Calculated properties

Formula  Space group  Theory  ΔH$_{f}$ [eV per atom]
SrGd6Pd3  P63mc  r²SCAN  -0.46
La$_{2}$OF$_{4}$  Cc  r²SCAN  -4.30